r2SCAN+SOC run on (100)-oriented Sc2Pd2Sn surface (space group P4/mbm), 11.2 Å thick finished: WF = 3.4 eV
DFT (LDA) run on Nb2WCrC2 (space group P4mm), neutral W vacancy (VW), periodic cell with 24 atoms finished: electronic DOS in a window of about ±0.4 eV centered on the Fermi energy = 0.511 states/eV per atom